β-Si3N4, V_N, charge +2, spin 1/2, on the N site with 3 Si at a mean 1.73 Å, about Cs symmetry, nucleus: Si with 3 N at 1.68 Å, with the most spin; DD-PBE0 on HSE06 geometries (remark: this charge is never the stable one; the isotropic part lacks core polarization); isotropic ²⁹Si hyperfine parameter A_iso -92.1 MHz; silicon-29 dipolar hyperfine coupling constant (A∥ − A_iso)/2 -14.1 MHz
diamond cubic Si in Fd-3m, In_Si-Fe_i, charge 0, spin 3/2, about C2v symmetry, nucleus: Si with 4 Si at 2.34 to 2.36 Å, 4.57 Å from the atom with the most spin, mean of 4 alike; PBEsol on HSE06 geometries (remark: the isotropic part lacks core polarization); isotropic ²⁹Si hyperfine parameter A_iso -5.07 MHz; silicon-29 dipolar hyperfine coupling constant (A∥ − A_iso)/2 -0.91 MHz
4H-SiC in P63mc, Mn on Si's site, 4H polytype, charge +1, spin 1, on the hexagonal site of Si, about C3v symmetry, nucleus: Si with 4 C at 1.87 to 1.90 Å, 3.11 Å from the atom with the most spin, mean of 3 alike; PBEsol on HSE06 geometries (remark: may be spin-contaminated; the isotropic part lacks core polarization); isotropic ²⁹Si hyperfine parameter A_iso -6.54 MHz; silicon-29 dipolar hyperfine coupling constant (A∥ − A_iso)/2 -1.22 MHz
α-quartz SiO2 in P3221, As_Si-Mg_Si, charge 0, spin 1/2, about C1 symmetry, nucleus: Si with 4 O at 1.61 Å, 1.61 Å from the atom with the most spin; DD-PBE0 on HSE06 geometries (remark: HSE06, which gave the structure, may spread the hole too far; the isotropic part lacks core polarization); isotropic ²⁹Si hyperfine parameter A_iso 28.9 MHz; silicon-29 dipolar hyperfine coupling constant (A∥ − A_iso)/2 0.69 MHz